| Compound | System | Method | Remark | Harmonic wavenumber of the band's lowest mode [cm-1] | Harmonic wavenumber of the band's highest mode [cm-1] |
|---|---|---|---|---|---|
| α-cristobalite SiO₂(101) slab bearing 4.9 single silanols (≡Si-OH) per square nanometer of surface | band of the Si-O stretch of OH bonded to Si (mixed with the motion of the slab's own bonds; bend of OH bonded to Si; the higher in wavenumber of 2 such; 6 modes per cell) at the reacting site after the step O-SiMe3* + BCl3 → O-BCl2* + SiMe3Cl (earlier: SiMe3(NMe2) binds at O-H and loses NMe2 as HNMe2), lateral cell size 1.6 nm² | r2SCAN+rVV10 | such values missed their lab check in r2SCAN+rVV10; the product may have lower forms | 941 | 987 |